PBEsol gives Cu3Au-type Ag<sub>3</sub>Au a DOS near E<sub>F</sub> (about ±0.2 eV) of 0.308 states/eV per atom and a mean Fermi speed of 10.71 10⁵ m/s.